DFT results

Compound & Case & Theory & Remark & Result \\
\hline
hydroxylated α-Al2O3(0001) (15.3 bridging OH/nm²) & surface O atom (bonded to H and Al, and to Ge of the adsorbate; donating an H bond to O; 0.2 Å above the adsorbate-free surface's top heavy atom) beside intact adsorbed GeF4, adsorbed at a surface density of 0.73 × 10¹⁴ per cm² & PBEsol ΔSCF on r²SCAN+rVV10 geometries & its lab check passed, but had no case like this & oxygen 1s ionisation energy referred to the adsorbate-free surface's vacuum level after calibration against a single measured line 537.16 eV; O 1s binding energy shift relative to the substrate peak 2.82 eV \\
hydroxylated (-111) face of monoclinic-phase HfO2 bearing 2.3 terminal and 2.3 bridging OH groups per square nanometer & surface O atom (bonded to H and 2 Hf; 0.3 Å below the adsorbate-free surface's top heavy atom) beside the adsorbed product of the step O-H* + Hf(OtBu)4 → O-Hf(OtBu)3* + tBuOH, adsorbed at a surface density of 0.76 × 10¹⁴ per cm² & r²SCAN ΔSCF on r²SCAN+rVV10 geometries & its lab check passed, but had no case like this; the product may have lower forms & oxygen 1s ionisation energy referred to the adsorbate-free surface's vacuum level after calibration against a single measured line 536.25 eV; O 1s binding energy shift relative to the substrate peak 1.04 eV; O 1s initial-state shift vs. the substrate line 0.20 eV; ΔBE_final(O 1s) vs. substrate peak 0.84 eV \\
α-cristobalite SiO2(101) with 4.9 Q³ silanols/nm² & surface O atom (bonded to 2 Si, and to Zr of the adsorbate; 1.3 Å below the adsorbate-free surface's top heavy atom) beside intact adsorbed ZrBr4, adsorbed at a surface density of 0.61 × 10¹⁴ per cm² & r²SCAN ΔSCF on r²SCAN+rVV10 geometries & its lab check passed, but had no case like this & oxygen 1s ionisation energy referred to the adsorbate-free surface's vacuum level after calibration against a single measured line 538.83 eV; O 1s binding energy shift relative to the substrate peak 0.86 eV; O 1s initial-state shift vs. the substrate line 1.18 eV; ΔBE_final(O 1s) vs. substrate peak -0.32 eV \\
bare, unpassivated amorphous InGaZnO4 & surface O atom (bonded to 2 Ga; 0.4 Å below the surface's top heavy atom) & PBEsol ΔSCF on r²SCAN+rVV10 geometries & its lab check passed, but had no case like this; one small patch, and a learned potential made the glass & O 1s binding energy (referenced to the vacuum level, calibrated to one measured line) 535.82 eV; O 1s binding energy shift relative to the substrate peak -0.27 eV \\
Ru(0001)-(2×2) with 0.25 ML of O in hcp sites & O atom (bonded to C; one of 3 alike) of intact adsorbed W(CO)6, adsorbed at a surface density of 0.99 × 10¹⁴ per cm² & RPBE ΔSCF on r²SCAN+rVV10 geometries & its lab check passed, but had no case like this; at best metastable, as a reacted form is lower & O 1s BE (vs. EF, one-point calibration to experiment) 532.80 eV \\